r2SCAN+rVV10 shifted to the HSE06 gap run on TiOS [P2_1/m, #11] finished: refractive index at 589 nm (along c) = 2.59, refractive index at 589 nm (perpendicular to the bc plane) = 2.86, refractive index at 589 nm (along b) = 3.41
r2SCAN+U run on Cr2ReO6 [P4_2/mnm, #136] finished: hole mass (in the ab plane) = 1.7 m_e, hole mass (along c) = 2.3 m_e
r2SCAN run on half-Heusler HfRhAs [F-43m] finished: bulk over shear modulus = 2.70, longitudinal sound speed = 4.80 km/s, transverse sound speed = 2.39 km/s, mean sound speed = 2.69 km/s, Debye temperature = 303 K, minimum lattice thermal conductivity = 0.77 W/(m K)
r2SCAN run on Ti2PdZn [I4/mmm, #139] finished: electrons per atom (filled shells, Ti 3d) = 3.0, band centre from the Fermi level (filled shells, Ti 3d) = -1.56 eV, electrons per atom (filled shells, Pd 4d) = 9.3, band centre from the Fermi level (filled shells, Pd 4d) = -3.70 eV, electrons per atom (filled shells, Zn 3d) = 9.9, band centre from the Fermi level (filled shells, Zn 3d) = -7.24 eV